Ge(111) on top of cubic ZrO$_2$(111) by r²SCAN+rVV10 with HSE06 band edges => valence offset (film less substrate) 4.23 eV, conduction offset (film less substrate) -0.0897 eV [measured: the interface of Ge with ZrO2: valence band offset 3.36 eV (Ge's edge is the higher, film, X-ray photoemission spectroscopy), conduction band offset 1.79 eV (ZrO2's edge is the higher, PLD film, XPS)]
ZrOS(100) on top of WSe$_2$(0001), coincidence cell 2 by r²SCAN+rVV10 with HSE06 band edges => valence offset (film less substrate) 0.279 eV, conduction offset (film less substrate) 2.35 eV
YPt$_3$(110)/CaPtO$_3$(110) interface by r²SCAN+rVV10 => shortest distance across 2.14 Å, interface dipole -2.38 eV
Fm-3m HfN(100) on I-42d CuInTe2(001) by r²SCAN+rVV10 => shortest distance across 2.86 Å, interface dipole -3.25 eV
junction between AlGaN (Al fraction 0.1875) and In$_{0.0625}$Al$_{0.125}$Ga$_{0.8125}$N, strained to Al$_{0.1875}$Ga$_{0.8125}$N (0001) by HSE06+SOC (remark: this method failed a lab check: barrier for holes) => hole barrier from the first layer into the second -0.140 eV
InAs(110) on top of BeSe(110) by r²SCAN+rVV10 with HSE06 band edges => valence offset (film less substrate) 1.24 eV, conduction offset (film less substrate) -1.81 eV
beta-NaFeO2-type zinc germanium dinitride by DD-r²SCANH with spin-orbit coupling => excess of the least direct gap over the band gap by DD-r2SCANH 0.00 eV
Pm-3m YMg(110) on Cm InGa3N4(010) [wurtzite (11-20)] by r²SCAN+rVV10 (remark: this method failed a lab check: work of separation) => work of separation 2.52 J/m²
CuTe(001)/Mg$_3$Sb$_2$(0001) interface by r²SCAN+rVV10 => shortest distance across 2.96 Å, interface dipole 0.807 eV
BAs(110) covered by TiSi by r²SCAN => interface energy -0.0204 J/m²
MgBr$_2$(0001) with an Al(111) overlayer by r²SCAN+rVV10 with HSE06 band edges (remark: this method failed a lab check: a barrier's change between two metals on one substrate) => electron barrier 1.47 eV, hole barrier 3.99 eV
NiSb$_2$(101)/AuSn(10-11) interface by r²SCAN+rVV10 => work of separation 1.22 J/m², shortest distance across 2.61 Å, contact potential 0.00859 eV